Calculated properties

Q: What does r2SCAN+D3(BJ) give for C4H9NO4Se [Pc] (+1.6% biaxial strain parallel to (001), zero out-of-plane strain)?
A: The hole mass (harmonic mean over directions) is 2.486 m_e, the energy relative to the unstrained cell is 0.559 meV/atom and the mean in-plane stress, positive in tension is 0.565 GPa.

Q: What does DFT-PBEsol give for Li5PSe [P4/mmm]?
A: The hole mass (harmonic mean over directions) is 0.449 m_e, the shear modulus (Hill average) is 35.23 GPa, the Young's modulus (Hill average) is 81.91 GPa, the elastic constant C11 is 101.0 GPa and the elastic constant C12 is -3.55 GPa.

Q: What does SOGGA give for BaAlInPo4 [P4222] (remark: doubtful: the gap is so narrow that the bands may be inverted)?
A: The hole mass (harmonic mean over directions) is 0.154 m_e.

Q: What does rVV10 give for C18H4F4N4S4 [P-1]?
A: The hole mass (harmonic mean over directions) is 2.912 m_e.

Task: estimate the DFT-r2SCAN result for Al2SeS [P2/m].
Answer: hole mass (harmonic mean over directions) 1.021 m_e, shear modulus (Hill average) 18.25 GPa, Young's modulus (Hill average) 47.19 GPa, Poisson's ratio (Hill average) 0.293 and longitudinal speed of sound in a polycrystal 4.761 km/s

Q: What does r2SCAN+D3(BJ) give for As8SeS5Te6 [Pm]?
A: The hole mass (harmonic mean over directions) is 0.439 m_e.

Q: What does rVV10 give for C10H4N4S4 [P21/c] (remark: doubtful)?
A: The hole mass (harmonic mean over directions) is 1.172 m_e.

Task: estimate the HSE06+D3(BJ) result for AuCl3 (gold(III) chloride) [P21/c] (at a pressure of 8 GPa) (remark: doubtful).
Answer: hole mass (harmonic mean over directions) 1.514 m_e

Q: What does DFT-r2SCAN give for LaAg5S4 [C2/m]?
A: The hole mass (harmonic mean over directions) is 0.702 m_e.

Task: estimate the DFT-PBEsol result for InGa3Al4N8 [P3m1] (+2.25% uniaxial strain along [0001], other dimensions held).
Answer: hole mass (harmonic mean over directions) 0.728 m_e, energy relative to the unstrained cell 6.426 meV/atom and uniaxial stress, positive in tension 8.139 GPa

Q: What does DFT-r2SCAN give for MgZnSe2 [R3m] (+2.4% biaxial strain parallel to (10-10), zero out-of-plane strain)?
A: The hole mass (harmonic mean over directions) is 0.415 m_e, the energy relative to the unstrained cell is 11.05 meV/atom and the mean in-plane stress, positive in tension is 2.865 GPa.

Task: estimate the DFT (LDA) result for HgCl2 (mercuric chloride) [Cmc21] (fixed HgBr2 cell) (remark: doubtful).
Answer: hole mass (harmonic mean over directions) 1.486 m_e